First-principles data

Compound  Symmetry  System  Theory  Remark  Result
tantalum nitride (TaN)  P-62m  cobalt diffusing by the vacancy mechanism, substituting for Ta, as a complex with a vacant Ta site  optB86b-vdW on r2SCAN geometries  the same calculation in r2SCAN missed its lab check; may not be converged with the cell's size; a lower path may be missing  activation energy of diffusion at a fixed vacancy concentration 3.62 eV
Al(CH3)2 on Al/Ir-terminated IrAl(110) with 2.9 preadsorbed CH2CHCH2 per nm²  -  lateral cell area: 1.02 nm²  rev-vdW-DF2  -  total net Bader charge summed over the adsorbate atoms 0.59 e; Δφ on adsorption 0.31 eV; ω_max of the adsorbate (harmonic) 3004 cm⁻¹
CdF2(111)  -  ligand transfer F* + BCl3 → Cl* + BFCl2, which hands Cl to a top Cd atom (originally bonded to 7 F), 1.50 nm² cell  RPBE//r2SCAN+rVV10  not checked against measurements  adsorption energy before reaction (negative if bound) -0.06 eV; energy change of reaction, separated reactants to products after desorption -1.07 eV; reaction energy to the adsorbed products, referenced to the separated reactants, excluding desorption -0.78 eV; E_des of the gaseous product -0.29 eV
the reaction NH3* + O* → NH2* + OH* on Al/Cu-terminated η2-CuAl(001) (axes b < c < a)  -  -  harmonic transition-state theory on r2SCAN+rVV10//rev-vdW-DF2  the same calculation in rev-vdW-DF2 missed its lab check on barriers  log10(k_rev/s⁻¹) at 300 °C, per site at unit coverages 11.0
unimolecular surface step Rh(hfac)* → Rh(CF3C(O)CC(CF3)O)* + H* on Rh(100)  -  hfac: hexafluoroacetylacetonate  harmonic transition-state theory on r2SCAN+rVV10//rev-vdW-DF2  the same calculation in rev-vdW-DF2 missed its lab check on barriers; a bond is so stretched that an adsorbate may be little more than its pieces; a ligand is bound by another atom than usual; the barrier may be far too high, as the path may not begin at the reactant's lowest pose  log10(k_rev/s⁻¹) at 300 °C, per site at unit coverages 2.9
zircon-type hafnium silicate  -  substitutional fluorine on the oxygen site adjacent to an interstitial hydrogen atom, q = -1, S = 1/2, approximately C1 symmetry  PBEsol on HSE06 geometries  this charge is never the stable one  spin population summed over all F atoms 0.03 electrons; spin population summed over all H atoms 0.07 electrons; spin population summed over all Hf atoms 0.61 electrons; spin population summed over all O atoms 0.23 electrons; spin population summed over all Si atoms 0.06 electrons
silicon (Si)  -  tin substitutional adjacent to an interstitial carbon atom, charge -1, Cs symmetry, local vibrational mode: the highest of 4 found about its light atoms  PBEsol at r2SCAN's lattice  the defect has a further local mode, which wasn't calculated  vibrational wavenumber in the harmonic approximation using a cell with 64 sites and a single k point 1040 cm⁻¹
monoclinic hafnia  -  substitutional scandium on the hafnium site adjacent to substitutional tungsten on the hafnium site, charge +2, spin 1/2, about C1 symmetry, nucleus: W with 7 O at 1.85 to 2.25 Å, part of the defect, 3.66 Å from the atom with the most spin  PBEsol on HSE06 geometries  -  N↑ − N↓ in the atom's Voronoi cell -0.004 electrons
the reaction (CH3)3CNH2* → (CH3)3CNH* + H* on Mo(110) precovered with 3.6 PF3 per nm²  -  1.12 nm² cell  optB88-vdW//rev-vdW-DF2  the same calculation in rev-vdW-DF2 missed its lab check on clean surfaces' barriers; any barrier to entering the layer is left out  E_TS relative to the gas-phase reactant -0.93 eV
3C-SiC(001)-2×1 with H on all other surface sites  -  reaction H(g) + CH3* → CH4(g) (abstraction by a radical) at a surface Si atom, neighbouring Si site occupied by H, cell area 1.52 nm²  RPBE//r2SCAN+rVV10  not checked against measurements; the surface has already gained unpaired spins  adsorption energy before reaction (negative if bound) -0.51 eV
slab model of the monoclinic Hf0.5Zr0.5O2 (001) surface (P21/c, free-standing, 6 cation layers)  -  Hf and Zr planes in alternation, 2×1 cell, bare slab, 1 Be substituted for Hf and 1 O vacancy per 53 Å² cell, dopants in the surface cation layer of the pre-doping lower-vacuum-level face  r2SCAN+rVV10  not checked against measurements  solution energy per beryllium atom from wurtzite BeO, releasing monoclinic HfO2 0.483 eV per Be; change in the vacuum-level step ΔE_vac due to doping (high-E_vac minus low-E_vac surface, labeled before doping) 0.23 eV
ScAl  Pm-3m  In migration by the vacancy mechanism, starting from In on Sc's site and a vacancy of Sc, whose lowest pair has In moved to Al's site  RPBE on r2SCAN geometries  not checked against measurements; the whole cell distorts, so it may depend on the cell's size; an upper bound; activation energies built on it missed their lab check  migration barrier in all three dimensions 1.38 eV; highest transition-state energy among the impurity hops, referenced to the ground-state impurity–vacancy complex 1.13 eV
Ca/Sn co-doped zinc-blende AlN (12.5% Ca and 12.5% Sn, as fractions of cation sites)  -  stress-free, Al36Ca6Sn6N48 SQS supercell, one configuration  r2SCAN+rVV10  -  effective coordination number (ECN) of Al 3.9; average bond length l_av of Al 1.907 Å; effective coordination number (ECN) of Sn 4.0; average bond length l_av of Sn 2.059 Å; effective coordination number (ECN) of Ca 4.0; average bond length l_av of Ca 2.250 Å
Zn adatom on Pd(111)  -  -  transition-state theory on RPBE with PBEsol's prefactor  the same calculation in r2SCAN+rVV10 missed its lab check on barriers; the slab's magnetism may be an artefact; only a scale, as the barrier is under 3 kT  adatom hop rate per path along the easy diffusion direction at 250 °C 2.1e+11 s⁻¹; adatom hop rate per path along the easy diffusion direction at 400 °C 3.5e+11 s⁻¹
germanium (Ge)  -  interstitial hydrogen atom, at the measured lattice, charge 0, spin 1/2, about D3d symmetry  HSE06  this charge is never the stable one; probably depends on the cell's size  spin population summed over all Ge atoms 0.92 electrons; spin population summed over all H atoms 0.08 electrons
β-Si3N4(0001) functionalized with NH2 at 6.0/nm² and NH at 6.0/nm²  -  band of the bend of CH bonded to two C and Hf (mixed with the C-C stretch of CH bonded to two C and Hf; the 2nd highest in wavenumber of 5 such; 2 modes per cell) at the reacting site after the step N-H* + HfCp(NMe2)3 → N-Hf(C5H5)(NMe2)2* + HNMe2, A_cell = 1.5 nm²  PBEsol  not checked against measurements; the product may have lower forms  IR intensity per cell with the field normal to the surface 0.2 km/mol